Simulation summary

| Formula | Case | Functional | Remark | Infrared intensity (per cell, field normal to the surface) [km/mol] |
|---|---|---|---|---|
| OH-terminated α-cristobalite SiO2(101) with 4.9 single Si-OH groups per nm² | band of the O-H stretch of weakly hydrogen-bonded OH bonded to Si (one mode per cell) at the reacting site before the step O-MoCl4* + N2H4 → O-MoCl3(NHNH2)* + HCl (earlier: MoCl5 binds at O-H and loses Cl as HCl), lateral cell size 1.6 nm² | r2SCAN+rVV10 | not checked against measurements | 150 |